Task: estimate the r2SCAN meta-GGA result for hexagonal Mg2Ba [P63/mmc, hexagonal].
Answer: σ_abs/V for a small spherical nanoparticle in water at λ = 400–700 nm 29 μm²/μm³ and σ_abs/V for a small spherical nanoparticle in water at λ = 700–1350 nm 4.7 μm²/μm³

Task: estimate the r2SCAN+rVV10 result for rhombohedral Sn4HgSe8 [R-3m, rhombohedral].
Answer: σ_abs/V for a small spherical nanoparticle in water at λ = 400–700 nm 6.9 μm²/μm³ and σ_abs/V for a small spherical nanoparticle in water at λ = 700–1350 nm 12 μm²/μm³

Task: estimate the r2SCAN meta-GGA result for rhombohedral Ga4ZnNi2 [R-3m, rhombohedral].
Answer: σ_abs/V for a small spherical nanoparticle in water at λ = 400–700 nm 16 μm²/μm³ and σ_abs/V for a small spherical nanoparticle in water at λ = 700–1350 nm 3.6 μm²/μm³

Q: What does r2SCAN meta-GGA give for Pd2Zn3In [P6/mmm]?
A: The σ_abs/V for a small spherical nanoparticle in water at λ = 400–700 nm is 21 μm²/μm³ and the σ_abs/V for a small spherical nanoparticle in water at λ = 700–1350 nm is 5.6 μm²/μm³.

Q: What does r2SCAN meta-GGA give for hexagonal AuMg3 [P63cm, hexagonal]?
A: The σ_abs/V for a small spherical nanoparticle in water at λ = 400–700 nm is 13 μm²/μm³ and the σ_abs/V for a small spherical nanoparticle in water at λ = 700–1350 nm is 3.6 μm²/μm³.

Q: What does r2SCAN meta-GGA give for orthorhombic AuLaBaSi3 [Fmmm, orthorhombic]?
A: The σ_abs/V for a small spherical nanoparticle in water at λ = 400–700 nm is 13 μm²/μm³ and the σ_abs/V for a small spherical nanoparticle in water at λ = 700–1350 nm is 6.2 μm²/μm³.

Q: What does r2SCAN meta-GGA give for tetragonal NiFe2Si [I4/mmm, tetragonal]?
A: The σ_abs/V for a small spherical nanoparticle in water at λ = 400–700 nm is 17 μm²/μm³ and the σ_abs/V for a small spherical nanoparticle in water at λ = 700–1350 nm is 4.7 μm²/μm³.

Q: What does r2SCAN meta-GGA give for tetragonal CuMnSrAs2 [I-4m2, tetragonal]?
A: The σ_abs/V for a small spherical nanoparticle in water at λ = 400–700 nm is 12 μm²/μm³ and the σ_abs/V for a small spherical nanoparticle in water at λ = 700–1350 nm is 12 μm²/μm³.

Q: What does r2SCAN meta-GGA give for Cu5Ga6 [Immm]?
A: The σ_abs/V for a small spherical nanoparticle in water at λ = 400–700 nm is 7.6 μm²/μm³ and the σ_abs/V for a small spherical nanoparticle in water at λ = 700–1350 nm is 2.1 μm²/μm³.

Q: What does r2SCAN meta-GGA give for orthorhombic V4C3 [Cmmm, orthorhombic]?
A: The σ_abs/V for a small spherical nanoparticle in water at λ = 400–700 nm is 14 μm²/μm³ and the σ_abs/V for a small spherical nanoparticle in water at λ = 700–1350 nm is 4.8 μm²/μm³.

Q: What does r2SCAN meta-GGA give for Sr4GaSn3 [Pmm2]?
A: The σ_abs/V for a small spherical nanoparticle in water at λ = 400–700 nm is 13 μm²/μm³ and the σ_abs/V for a small spherical nanoparticle in water at λ = 700–1350 nm is 5.3 μm²/μm³.

Task: estimate the r2SCAN meta-GGA result for cubic InRh2Y [Fm-3m, cubic].
Answer: σ_abs/V for a small spherical nanoparticle in water at λ = 400–700 nm 18 μm²/μm³ and σ_abs/V for a small spherical nanoparticle in water at λ = 700–1350 nm 5.4 μm²/μm³